cubic indium sesquioxide, (Mg_{In} + Sn_{In}) complex, charge 0, on the In site with 6 O at 2.13 to 2.23 Å and the In site with 6 O at 2.18 Å, atom: Sn with 6 O at 2.06 to 2.11 Å, part of the defect by PBEsol ΔSCF on r²SCAN geometries (remark: such values missed their lab check, which had only other elements) → Sn 3d XPS chemical shift vs. Sn on the In site (q = +1) -0.43 eV
germanium (Ge), (Sb_{Ge} + Sn_{Ge}) complex, at the measured lattice, charge +1, atom: Sn with 3 Ge at 2.58 Å and 1 Sb at 2.76 Å, part of the defect by PBEsol ΔSCF on r²SCAN geometries (remark: such values missed their lab check, which had only other elements; one k-point can split like atoms by about 0.3 eV) → Sn 3d XPS chemical shift vs. Sn on the Ge site (q = 0) 0.39 eV